{"formula": "cubic NiP2", "sg": "Pa-3", "case": "(100) surface, no spin", "xc": "r²SCAN", "work function [eV]": 4.97}